Simulation summary

Ba2SrZr3O9 (Pmm2) by r²SCAN (remark: doubtful: it includes the strain energy of another functional's geometry) -> formation energy -3.59 eV/atom